r2SCAN+rVV10 gives PtRu₂La₆Cl₃ (space group No. 12) a mean Bader charge on lanthanum atoms of 1.37 e, a mean Bader charge on ruthenium atoms of -1.86 e, a mean Bader charge on platinum atoms of -1.85 e and a mean Bader charge on chlorine atoms of -0.89 e.

r2SCAN gives Sr2GdBiO6 (space group P21/c) a mean Bader charge on strontium atoms of 1.62 e, a mean Bader charge on gadolinium atoms of 2.13 e, a mean Bader charge on bismuth atoms of 2.58 e and a mean Bader charge on oxygen atoms of -1.33 e.

r2SCAN gives Ag2Se (space group Pnma) a mean Bader charge on silver atoms of 0.30 e and a mean Bader charge on selenium atoms of -0.60 e.

r2SCAN predicts that ZnSrSbH (space group No. 129) has a mean Bader charge on strontium atoms of 1.48 e, a mean Bader charge on zinc atoms of 0.34 e, a mean Bader charge on antimony atoms of -1.06 e and a mean Bader charge on hydrogen atoms of -0.76 e.